W_1 on Ti(0001) was studied in DFT (PBEsol) (remark: the program warned about an electronic state; functionals disagree on its spin), where its energy change on exchange with a surface atom equals -1.517 eV.